Simulation summary

Calculations on Ag3RuS8 [P2/m] with optB86b-vdW yield a D_calc of 4.99 g/cm³, a formation energy with respect to competing phases of 33 meV per atom and a total density of states (TDOS) at E_F of 0.34 per eV per atom.
With DFT (r2SCAN), we obtain for monoclinic In3La2N5 [Cm] a D_calc of 6.59 g/cm³, a formation energy with respect to competing phases of 99 meV per atom and a cohesive energy of 4.47 eV atom⁻¹.
With r2SCAN+U, we obtain for monoclinic Ni5O12As2 [C2] a maximum magnetic moment on an individual atom of 1.68 Bohr magnetons, a spontaneous magnetization of 0.12 T and a lowest energy among non-FM spin configurations, referenced to FM of -3 meV per magnetic atom.
With DFT (r2SCAN), we obtain for Sr2Zn2TiN4 [Aea2] a total magnetic moment per atom of 0.00 μ_B/atom.
With r2SCAN+rVV10, we obtain for rhombohedral Hf2CoSe6 [R-3m] a total magnetic moment per atom of 0.00 μ_B/atom.
With DFT (r2SCAN), we obtain for monoclinic Ti2PtO6 [P2_1/c] a D_calc of 6.78 g/cm³, a formation energy with respect to competing phases of 12 meV per atom and a cohesive energy of 5.98 eV atom⁻¹.
Calculations on monoclinic BiRuO5H2 [Cc] with DFT (r2SCAN) yield a formation energy from the elements of -1.08 eV atom⁻¹.
Calculations on monoclinic Ta3InN6 [P2_1/m] with DFT (r2SCAN) yield a formation energy from the elements of -0.81 eV atom⁻¹.
With r2SCAN+rVV10, we obtain for PbSn6GeS8 [Cm] a D_calc of 5.33 g/cm³, a formation energy with respect to competing phases of 22 meV per atom and a cohesive energy of 3.78 eV atom⁻¹.
Calculations on cubic TiPaRb2Te6 [Fm-3m] with r2SCAN+rVV10 yield a formation energy from the elements of -0.93 eV atom⁻¹.
With r2SCAN+rVV10, we obtain for monoclinic MoInO6 [P2] a theoretical min. direct gap of 1.42 eV.
Calculations on orthorhombic Pd7Se4 [P2_12_12] with DFT (r2SCAN) yield a modulus of rigidity (G) of 29 GPa and an E of 81 GPa.